Compound, Symmetry, Case, Method, Average volume per atom [Å^3/atom]
ordered Sn₀.₁Si₀.₉, No. 160, -, PBE, 21.8
ordered Cd₀.₅Zn₀.₅Te, No. 156, -, PBEsol, 30.7
AlP (aluminum phosphide), No. 187, -, r2SCAN, 16.6
Nb₃MoS₇Se, No. 156, +1% equibiaxial strain in (0001), GFN1-xTB (tight binding), 17.0
Ru₂IrNi₂Al₅, No. 99, +0.75% equibiaxial strain in (001), MACE-MPA-0 (machine-learned potential), 13.1
L10 MnGa, No. 123, -, LDA, 12.2
YNi₄Al₈, No. 139, -, PET-OMat-S (machine-learned potential), 14.4
GaAl₅N₆, No. 156, -, PET-MAD-S 1.6 (machine-learned potential), 10.6